nickel palladium silicide NiPd₃Si₄ (Pm, No. 6); r2SCAN; energy of formation: -0.48 eV per atom
σ-Ni₂P₂O₇; r²SCAN+U; energy of formation: -2.10 eV per atom